Computed values

Q: What does DFT-HSE06 give for K₄NaU₃O₁₂ in Im-3m, cubic?
A: The theoretical Eg (one spin channel) is 4.23 eV.

Q: What does DFT-r2SCAN give for Fe2Rh3Pd in P4/mmm?
A: The σ_abs/V for a small spherical nanoparticle in water at λ = 400–700 nm is 11 μm²/μm³ and the σ_abs/V for a small spherical nanoparticle in water at λ = 700–1350 nm is 3.8 μm²/μm³.

Task: estimate the DFT-r2SCAN result for Sc₈PtCu₂ in C2/m, monoclinic.
Answer: Fermi-level density of states g(EF) in the presence of SOC 0.51 per eV per atom and atomisation energy per atom including spin-orbit effects 4.47 eV atom⁻¹

Task: estimate the DFT-r2SCAN result for Ir4CuB3 in Pmmm.
Answer: single-crystal elastic constant C11 582 GPa, single-crystal elastic constant C12 166 GPa, single-crystal elastic constant C13 183 GPa, single-crystal elastic constant C22 522 GPa, single-crystal elastic constant C23 197 GPa and single-crystal elastic constant C33 375 GPa

Q: What does DFT-r2SCAN give for Sc₂Ni₃Pd₃ in Pmmm, orthorhombic?
A: The NN Ni–Ni separation is 2.66 Å, the shortest Ni–Pd distance is 2.66 Å and the shortest Sc–Pd distance is 2.68 Å.

Q: What does r2SCAN+U give for Sr₃Ti₂TaO₉ in P-3m1, trigonal?
A: The volume is 12.4 A^3/atom.

Task: estimate the DFT-r2SCAN result for Sr₁₂Au₅N₂ in C2/m, monoclinic.
Answer: Drude plasma frequency 1.79 eV, RMS Fermi velocity 3.28 ×10⁵ m/s, product of resistivity and mean free path 53.3 ×10⁻¹⁶ Ω m², minimum plasma frequency 1.45 eV, maximum plasma frequency 2.24 eV and resistivity × MFP along the best axis 34.7 ×10⁻¹⁶ Ω m²

Q: What does DFT-r2SCAN give for Mg₂Co₅GeB₂ in P4/mbm, tetragonal?
A: The volume is 10.5 A^3/atom.

Task: estimate the DFT-r2SCAN result for NaAg₂PS₄ in I-42m, tetragonal.
Answer: formation energy per atom -0.53 eV atom⁻¹

Task: estimate the DFT-r2SCAN result for ordered PtCd₀.₅Zn₀.₅ in P4/mmm, tetragonal.
Answer: bulk modulus B 176 GPa

Q: What does DFT-r2SCAN give for NbCrGa in Amm2, orthorhombic?
A: The Nb 4d electron count per atom (filled states) is 4.2, the barycentre of the filled part of the Nb 4d band referenced to the Fermi energy is -1.89 eV, the Cr 3d electron count per atom (filled states) is 5.0, the barycentre of the filled part of the Cr 3d band referenced to the Fermi energy is -2.05 eV, the Ga 4s electron count per atom (filled states) is 1.0 and the barycentre of the filled part of the Ga 4s band referenced to the Fermi energy is -7.42 eV.

Q: What does DFT-r2SCAN give for Zn₃TeO₆ in C2/c, monoclinic?
A: The Zn 3d electron count per atom (filled states) is 9.9, the occupied Zn 3d band centre relative to the VBM is -4.32 eV, the Te 5s electron count per atom (filled states) is 0.7, the occupied Te 5s band centre relative to the VBM is -9.94 eV, the Te 5p electron count per atom (filled states) is 1.2 and the occupied Te 5p band centre relative to the VBM is -5.77 eV.

Q: What does DFT-r2SCAN give for LaPt₃Zn₂ in P6/mmm, hexagonal?
A: The volume is 18.0 A^3/atom.

Task: estimate the DFT-r2SCAN result for Sc6FeAl2 in P-62m.
Answer: formation energy per atom -0.21 eV atom⁻¹

Q: What does DFT-r2SCAN give for Ti₄NbC₃N₂ in R-3m, rhombohedral?
A: The electric field gradient (EFG) Vzz at niobium nuclei is -1.02 ×10²¹ V/m², the Nb-site field-gradient asymmetry parameter is 0.00, the size of the Nb NMR quadrupolar coupling CQ is 7.85 MHz, the highest NQR transition frequency for Nb is 1.31 MHz, the electric field gradient (EFG) Vzz at nitrogen nuclei is -0.29 ×10²¹ V/m² and the N-site field-gradient asymmetry parameter is 0.00.

Q: What does r2SCAN+rVV10 give for Ca2LaMgN in P4/mmm?
A: The average net Bader charge per Ca atom is 1.26 e, the average net Bader charge per La atom is 1.05 e, the average net Bader charge per Mg atom is -1.59 e and the average net Bader charge per N atom is -1.98 e.

Task: estimate the DFT-r2SCAN result for BaPbO2 in P21/c.
Answer: O 2p electron count per atom (filled states) 5.1 and occupied O 2p band centre relative to the VBM -2.09 eV

Task: estimate the DFT-r2SCAN result for HfPt₂Zn in Pmmn, orthorhombic.
Answer: ε2^inter(0.5 eV) 24, ε2^inter(0.75 eV) 22, ε2^inter(1 eV) 27, ε2^inter(1.25 eV) 29, ε2^inter(1.5 eV) 24 and ε2^inter(2 eV) 19

Q: What does r2SCAN+U give for CsBa₂PuO₆ in P2₁/c, monoclinic?
A: The site-projected magnetic moment of Pu is 1.26 Bohr magnetons.

Q: What does DFT-r2SCAN give for FePdP₆ in C2/m, monoclinic?
A: The reflectance at 450 nm is 49 %, the reflectance at 550 nm is 48 %, the reflectance at 633 nm is 48 % and the reflectance at 650 nm is 48 %.

Q: What does r2SCAN+rVV10 give for KTlBi in C2/m, monoclinic?
A: The shortest Tl–Bi distance is 3.16 Å and the shortest K–Bi distance is 3.60 Å.

Q: What does DFT-r2SCAN give for Rb₂PdCl₂F₄ in I4/mmm, tetragonal?
A: The volume is 20.2 A^3/atom.

Task: estimate the DFT-r2SCAN result for LaNiCu₂Al₄ in R-3m, rhombohedral.
Answer: formation energy per atom -0.43 eV atom⁻¹

Q: What does r2SCAN+rVV10 give for RbAgAl₂I₈ in P-3, trigonal?
A: The occupied I 5p band centre relative to the VBM is -1.72 eV.